{"compound": "BaSrMgSb2", "space_group": "#36", "method": "DFT (r2SCAN)", "conduction-band effective mass [m0]": 0.30}
{"compound": "MgRhCuSn", "space_group": "#216", "method": "HSE03", "C44 [GPa]": 74.72, "ν_VRH": 0.357}
{"compound": "SiSSe", "space_group": "C2/m", "system": "-1.5% biaxial strain in the (001) plane", "method": "rVV10", "energy relative to the unstrained structure [meV/atom]": 2.710, "mean in-plane normal stress in the tension-positive convention [GPa]": -1.138}
{"compound": "HfZrSe2Te2", "space_group": "P-6m2", "method": "r2SCAN+rVV10", "average volume per atom [Å^3/atom]": 28.3}